We ran HSE06+D3 on cubic rubidium aluminate (No. 227) and found that its enthalpy of formation is -2.69 eV per atom.

We ran GGA-PBEsol on Y2SeS (R3m) and found that its enthalpy of formation is -2.02 eV per atom.

We ran r²SCAN on TiVGaN (P63mc) and found that its enthalpy of formation is -1.10 eV per atom.

When tetragonal Na<sub>2</sub>MgSnTe<sub>4</sub> (No. 121) is calculated with r2SCAN+rVV10, the enthalpy of formation is -0.76 eV per atom.

We ran r2SCANh on triclinic Mg<sub>7</sub>GaV<sub>8</sub>O<sub>16</sub> (No. 2) and found that its enthalpy of formation is -2.61 eV per atom.

When orthorhombic SnGeO<sub>4</sub> (No. 65) is calculated with HSE06, the enthalpy of formation is -1.64 eV per atom.

We ran B3LYP on rhombohedral La<sub>7</sub>LuAg<sub>8</sub>O<sub>16</sub> (No. 166) and found that its enthalpy of formation is -2.47 eV per atom.

When ZnIn2S4 (P63mc) is calculated with r2SCAN+rVV10, the enthalpy of formation is -0.76 eV per atom.

We ran r²SCAN on monoclinic magnesium metaborate (No. 14) and found that its enthalpy of formation is -2.72 eV per atom.

We ran r²SCAN on In4SnSe4 (Pa-3) and found that its enthalpy of formation is -0.61 eV per atom.

When Pd7SnP2 (I4/mmm) is calculated with r²SCAN, the enthalpy of formation is -0.52 eV per atom.

When orthorhombic Ba<sub>2</sub>Sb<sub>2</sub>O<sub>7</sub> (No. 74) is calculated with r²SCAN, the enthalpy of formation is -2.24 eV per atom.

We ran HSE06+D3 on SbOF (Pbca) and found that its enthalpy of formation is -1.79 eV per atom.

When La4Cu3Sb8 (I-42m) is calculated with r²SCAN, the enthalpy of formation is -0.88 eV per atom.

We ran r2SCAN+rVV10 on rhombohedral Ba<sub>2</sub>Ni<sub>2</sub>Si (No. 166) and found that its enthalpy of formation is -0.34 eV per atom.

When orthorhombic Ba<sub>2</sub>Pd<sub>5</sub>Sn<sub>3</sub> (No. 72) is calculated with r²SCAN, the enthalpy of formation is -0.68 eV per atom.

When orthorhombic BaMn<sub>2</sub>O<sub>4</sub> (No. 57) is calculated with r2SCAN+rVV10, the enthalpy of formation is -2.42 eV per atom.

We ran r2SCAN+rVV10 on trigonal SnSb<sub>2</sub>Te<sub>3</sub> (No. 164) and found that its enthalpy of formation is -0.15 eV per atom.

We ran r2SCAN+rVV10 on SnXe7I8F56 (C2/m) and found that its enthalpy of formation is -1.48 eV per atom.

When orthorhombic MnZn<sub>5</sub> (No. 65) is calculated with r²SCAN, the enthalpy of formation is -0.06 eV per atom.

We ran r²SCAN on TbPd5Ga2 (I4/mmm) and found that its enthalpy of formation is -0.81 eV per atom.

We ran r²SCAN on Zr4NbGa3 (I4/mcm) and found that its enthalpy of formation is -0.58 eV per atom.

We ran r²SCAN on orthorhombic Fe<sub>12</sub>SiB<sub>5</sub> (No. 71) and found that its enthalpy of formation is -0.15 eV per atom.

When cubic Zr<sub>7</sub>Pd<sub>16</sub>Ga<sub>8</sub>Sn (No. 225) is calculated with GGA-PBEsol, the enthalpy of formation is -0.71 eV per atom.